Simulation summary

Compound  Space group  Case  Theory  Remark  Magnetic moment [μB per atom]
Mo12CoIr3  Fm-3  -  DFT (r2SCAN)  -  0.2
cubic MgIrCoAl (1 1 0) surface  F-43m  12.6 Å slab  DFT (r2SCAN)  -  0.2
Ir3Co  -  slab model of the (100) surface, approximately 8 Å thick, with Ni on the outermost Co sites  hybrid DFT (HSE06)  -  0.6
tetragonal Rh3Ni4  I4/mmm  -  r²SCAN+rVV10  -  0.9
triclinic HfZr2TiMo2O12  P1  -  hybrid DFT (HSE06)  -  0.2
tetragonal U2RhC2 (0 0 1) surface  I4/mmm  12.3 Å slab  DFT-PBEsol  -  0.4
tetragonal ScTi2Fe3 (1 1 0) surface  P4/mmm  12.5 Å slab  DFT-PBEsol  -  0.2
tetragonal CaCo2B2N  I4/mmm  -  DFT-PBEsol  -  0.1
Ni2Si  -  slab model of the (100) surface, approximately 8 Å thick, with Co on the outermost Ni sites  SCAN+rVV10  -  0.1
trigonal IrCo3Ni2  P3m1  -  HISS  doubtful: the run may have ended in a false, metastable or unconverged electronic or spin state  1.4
tetragonal Co4Pt (1 1 0) surface  I4/m  4.0 Å slab  PBEsol+SOC  -  1.6
trigonal Gd2Pd6In  P-3m1  -  LDA+U+SOC  -  1.6
monoclinic MoGaO3 (1 1 0) surface  C2/c  13.4 Å slab  DFT (r2SCAN)  not the ground state  0.4
tetragonal Cu2CoBr4  I-42m  -  DFT (r2SCAN)  -  0.4
MgMnF4  C2/c  -  hybrid DFT (HSE06)  -  0.8
orthorhombic V2TiMoO8  Cmm2  -  r²SCAN+rVV10  -  0.3